Within PBEsol on HSE06 geometries, the F interstitial paired with O substituting for C (F_i–O_C) in 4H-silicon carbide (4H polytype, charge 0, spin 1/2, on the quasi-cubic site of C, about Cs symmetry, nucleus: F with 2 Si at 1.67 to 1.98 Å, part of the defect, 1.98 Å from the atom with the most spin) is found to have a spin density integrated over the atom's Voronoi cell of 0.020 electrons.
gaseous CoH(CO)2⁺ (doublet, cation of: dicarbonylhydridocobalt) was studied in ωB97X-D3(BJ), where its Co partial atomic charge (Hirshfeld) equals 0.45 e, its H partial atomic charge (Hirshfeld) equals 0.03 e, its net Hirshfeld charge of each carbonyl (CO) ligand equals 0.26 e, its Hirshfeld spin population on the Co atom equals 1.11, its Hirshfeld spin population on the H atom equals -0.08 and its spin population per CO ligand (Hirshfeld) equals -0.02.
Within HSE06 (relaxed in HSE06), interstitial H in amorphous In-Ga-Zn oxide (In:Ga:Zn = 1:1:4) (156-atom sample no. 3, Fermi level at the conduction band minimum, against ½H2) (remark: a learned potential made the glass; the activation energy is too high, to judge by measurements) is found to have a formation energy of the most stable site plus percolation barrier for migration, charge +1 of 0.31 eV.
The reaction RuCpEt(CO)2 → Ru(C5H5)Et(CO)* + CO (RuCpEt(CO)2 = dicarbonyl(cyclopentadienyl)(ethyl)ruthenium) at a full inhibitor layer of acetic acid (bound by AcOH + NH2* → C2H3O2* + NH3; 4.3 per nm²) on a-Si3N4 surface bearing 4.3 NH2 groups and 4.3 NH groups per nm² (surface cell area 1.16 nm², p = 10 Pa) was studied in transition-state theory on ωB97M-V//r2SCAN+rVV10 (remark: not checked against measurements; a higher saddle may lie on the way; its edge-sharing tetrahedra may be unusually reactive; no saddle was found; one patch of a glass that a learned potential made; the products lie above the transition state; the slab has a lower form; with estimated vibrations), where its log10 of the net rate per site in s⁻¹ at 150 °C, for this reaction in the absence of competing ones equals -22.8, its log10 of the net rate per site in s⁻¹ at 250 °C, for this reaction in the absence of competing ones equals -18.9 and its log10 of the net rate per site in s⁻¹ at 350 °C, for this reaction in the absence of competing ones equals -16.2.
An In atom (bonded to 5 O at 2.10 to 2.21 Å) in amorphous oxide of In and Zn in the atomic ratio 1:1 (pristine structure from quench run 3) was studied in HSE06 on r2SCAN geometries (remark: such values missed their lab check, which had only other elements; a learned potential made the glass), where its ¹¹⁵In quadrupolar coupling constant C_Q equals -105 MHz.
Within r2SCAN+rVV10, a Si atom (in C3H9Si; bonded to 3 C, and to O of the surface) of reacted SiHMe3 (split into C3H9Si (on O) and H (on O)) on p(2×2)-O/Ir(111) (0.25 ML, fcc hollow) (adsorbed at an areal density of 0.98/nm²) (remark: other products may be lower) is found to have a length of the shortest silicon–carbon bond of 1.85 Å, a largest bonded Si–C distance of 1.86 Å, a Si–O(surf) bond length of 1.71 Å and a height above the topmost non-hydrogen atom of the adsorbate-free surface of 2.3 Å.
a two-atom system of uncharged Pd and Cs in free space (lowest state found, impact parameter b = 0, vs. Ecm) was studied in scalar-relativistic PBE0 (remark: not checked against measurements), where its turning-point distance for a collision energy of 1 eV equals 1.993 Å, its turning-point distance for a collision energy of 3 eV equals 1.887 Å, its turning-point distance for a collision energy of 10 eV equals 1.701 Å, its turning-point distance for a collision energy of 30 eV equals 1.483 Å, its turning-point distance for a collision energy of 100 eV equals 1.221 Å and its turning-point distance for a collision energy of 300 eV equals 0.984 Å.
Ti(CH3)Cl3(ads) + AlH3(ads) → Ti(CH3)Cl2(ads) + AlH3Cl(ads) on Al-terminated γ-TiAl(110) was studied in harmonic transition-state theory on optB88-vdW//rev-vdW-DF2 (remark: the same calculation in rev-vdW-DF2 missed its lab check on barriers), where its log10(kf/s⁻¹) at 200 °C, per site at unit coverages equals 1.9, its log10(kf/s⁻¹) at 300 °C, per site at unit coverages equals 3.9 and its log10(kf/s⁻¹) at 400 °C, per site at unit coverages equals 5.3.